Computed values

r²SCAN run on Sr₂Ru₃O₁₀ (space group P1̄) finished: calculated band gap = 0.36 eV